First-principles data

According to HSE06+D3, Hf2Zr2Se7Te [Pm] has a minimum first-shell distance around Hf of 2.642 Å and a d_max from Hf to its first coordination shell of 2.876 Å.
At the r²SCAN+D3(BJ) level, HfZr2TiTe8 [P2/m] shows a minimum first-shell distance around Hf of 2.863 Å and a d_max from Hf to its first coordination shell of 2.869 Å.
According to r2SCAN meta-GGA, ScHfAu4 [C2/m] has a minimum first-shell distance around Hf of 2.875 Å and a d_max from Hf to its first coordination shell of 2.923 Å.